Compound & Space group & Theory & Formation energy [eV/atom] \\
\hline
Y$_{2}$V$_{3}$Ni & C2, monoclinic & r2SCAN & 0.1 \\
YB3O6 & Ibam & r2SCAN & -3.0 \\
BC$_{2}$N & R3m, rhombohedral & r2SCAN & -0.4 \\
CaNb16O40 & I4/mmm & r2SCAN & -2.9 \\